Computed values

MoZn4In7Sn4P16 (space group P-4)
functional: r2SCAN
net magnetic moment: 0.00 μB/atom

Zr3CuBe5 (space group P-62m), (30-32) surface
functional: r2SCAN
surface energy: 2.05 J/m2

Ti$_{3}$Mo$_{2}$N$_{6}$ (space group R-3m)
functional: r2SCAN
formation energy: -1.09 eV/atom

K3LiPr4Pd24O32 (space group Imm2)
functional: r2SCAN
volume: 12.4 Å³/atom

Zn$_{2}$Ti$_{3}$Se$_{2}$S$_{6}$ (space group P4$_{3}$2$_{1}$2)
functional: r2SCAN+rVV10
net magnetic moment: 0.00 μB/atom

Sc$_{2}$TaSn$_{2}$N$_{2}$ (space group P-6m2)
functional: r2SCAN
bulk modulus: 139 GPa

Lu$_{4}$O$_{2}$NH$_{5}$ (space group P-42m)
functional: HSE06
computed least direct gap: 3.51 eV
computed band gap with spin-orbit coupling: 3.48 eV

InAlO3 (space group R3c), (11-20) surface
functional: r2SCAN
ionization energy: 6.83 eV

Ba16CuAl6TaSb8S40 (space group Cm)
functional: HSEsol
net magnetic moment: 0.00 μB/atom

Y$_{2}$BeO$_{4}$ (space group Pnma)
functional: r2SCAN
formation energy: -3.59 eV/atom

W$_{2}$O$_{3}$(BO$_{3}$)$_{2}$ (space group R-3c)
functional: r2SCAN
net magnetic moment: 0.00 μB/atom

Ti$_{5}$Re$_{4}$Hg$_{3}$ (space group P4/mmm)
functional: r2SCAN+rVV10
bulk modulus: 142 GPa

MgHgO2 (space group R-3m)
functional: r2SCAN
formation energy: -1.69 eV/atom

Ca$_{2}$LaN$_{2}$ (space group R-3m)
functional: r2SCAN+rVV10
density: 3.72 g/cm³
energy above competing phases: 24 meV/atom
cohesive energy: 4.82 eV/atom
states at Fermi level: 0.16 per eV per atom

ZnH(OH) (space group Pna21)
functional: r2SCAN
formation energy: -0.78 eV/atom

Na$_{5}$Ca$_{7}$Co$_{4}$N$_{12}$ (space group Pm)
functional: HSE06
computed band gap: 1.32 eV

Co$_{3}$Rh$_{8}$Ge$_{4}$ (space group P4/mmm)
functional: r2SCAN
formation energy: -0.35 eV/atom

Al$_{2}$Te$_{3}$ (space group Cc)
functional: r2SCAN
density: 4.44 g/cm³
energy above competing phases: 17 meV/atom
cohesive energy: 3.34 eV/atom
observed: Al2Te3 (defect wurtzite): density = 4.5 g/cm³; Al2Te3 (phase not stated): cohesive energy = 3.36 eV per atom (heats of formation)

PdHf$_{2}$Te$_{2}$ (space group I4/mmm)
functional: PBEsol
shear modulus: 36 GPa
Young's modulus: 92 GPa

AlSbO$_{4}$ (011) (space group P2/c)
functional: r2SCAN
surface energy: 1.57 J/m2

CuVS$_{3}$ (space group Pnma), temperature: 300
functional: Boltzmann equation in PET-MAD, on a structure that the potential relaxed and DFT didn't
mean lattice thermal conductivity at 300 K by the Boltzmann equation in a learned potential: 2.67 W/(m K)
lattice thermal conductivity in its best direction at 300 K by the Boltzmann equation in a learned potential: 4.66 W/(m K)
lattice thermal conductivity in its worst direction at 300 K by the Boltzmann equation in a learned potential: 1.59 W/(m K)
ratio of the best direction's lattice thermal conductivity to the worst's at 300 K by the Boltzmann equation in a learned potential: 2.93
mean lattice thermal conductivity with one isotope of each element at 300 K by the Boltzmann equation in a learned potential: 2.68 W/(m K)
mean width of the phonons, as a share of their frequency, at 300 K by the Boltzmann equation in a learned potential: 2.87 %

MnZrN (space group P4/nmm)
functional: r2SCAN
largest atomic moment: 3.07 μB
magnetisation: 0.00 T
size of the spin polarisation at Fermi level: 0.00 %
lead of parallel spins over the best other order: -23 meV per magnetic atom

V$_{2}$GeP$_{3}$ (space group Cm)
functional: r2SCAN
density: 5.15 g/cm³
energy above competing phases: 145 meV/atom
cohesive energy: 4.39 eV/atom
states at Fermi level: 0.39 per eV per atom

Li$_{2}$Sc$_{3}$Zr$_{5}$N$_{9}$ (space group Pm)
functional: r2SCAN
net magnetic moment: 0.00 μB/atom

ordered Li$_{2}$Hf$_{0.75}$Ti$_{0.25}$N$_{2}$ (space group Pm), V$_\text{N}$ (q = 0) defect, nitrogen chemical potential at its upper limit
functional: r2SCAN
formation energy: 4.04 eV

SrC$_{2}$-II
functional: r2SCAN
formation energy: -0.14 eV/atom
observed: SrC2 (tetragonal, I4/mmm): formation enthalpy = -84.5 kJ/mol (298 K)

LuYS$_{3}$ (100) (space group Pnma)
functional: r2SCAN+rVV10
surface energy: 1.03 J/m2

Sr$_{2}$ZrMoO$_{6}$ (space group P2$_{1}$/c)
functional: HSE06
computed band gap: 1.52 eV

ordered Mg$_{0.75}$Zn$_{0.25}$In$_{2}$S$_{4}$ (space group Pm)
functional: an optimally tuned hybrid (PBE-based, with a spin-orbit correction)
computed excess of the least direct gap over the band gap, by the optimally tuned hybrid: 0.09 eV

AgTaS3 (space group Pnma)
functional: r2SCAN
density: 5.55 g/cm³
energy above competing phases: 32 meV/atom
cohesive energy: 4.72 eV/atom
observed: AgTaS3 (phase not stated): density = 6.82 g/cm³ (orthorhombic, layered)

Y$_{12}$Co$_{35}$AuB$_{24}$ (space group Cmmm)
functional: r2SCAN
bulk modulus: 204 GPa

Sr$_{7}$PbCu$_{24}$O$_{32}$ (space group Pmmm)
functional: r2SCAN+U
volume: 13.3 Å³/atom